Calculated properties

RPBE on rescaled r2SCAN geometries gives H$_\text{i}$ in HfC in Fm$\bar{3}$m (at 1 bar H$_2$, assuming no compound formation) (remark: not checked against measurements) a log₁₀ c$_{eq}$ (dissolved H atoms per host atom, T = 100 °C) of -17.6, a log₁₀ c$_{eq}$ (dissolved H atoms per host atom, T = 400 °C) of -11.1 and a log₁₀ c$_{eq}$ (dissolved H atoms per host atom, T = 800 °C) of -8.2.
rev-vdW-DF2//r2SCAN+rVV10 gives the reaction O-H* + ZrCp(NMe2)3 → O-Zr(C5H5)(NMe2)2* + HNMe2 (first ligand exchange) on hydroxylated monoclinic HfO2(001), with 7.6 bridging OH per nm² (1.06 nm² cell) (remark: not checked against measurements; includes a rearrangement after desorption) a product desorption energy of -0.20 eV.
HISS gives extra H atom at an interstitial site near the amorphous HfO$_2$/amorphous SiO$_2$ interface (2.5 Å from interface 2 in a-SiO$_2$, bonded to 1 O for q = +1 and to 1 Si for q = -1, E$_F$ at the VBM of a-HfO$_2$, relative to H$_2$ molecules) (remark: one site in one model; includes a wider rearrangement of the stack; the H stays a proton, with its electrons on the stack's own atoms; not checked against measurements) an E$_f$ (q = 0) of 1.54 eV.
DFT-HSE06 gives Y$_3$Zn$_{11}$ in Immm (r2SCAN-relaxed structure, a < b < c) a Sharvin conductance per unit area through the (111) plane of 0.532 ×10¹⁵ S/m².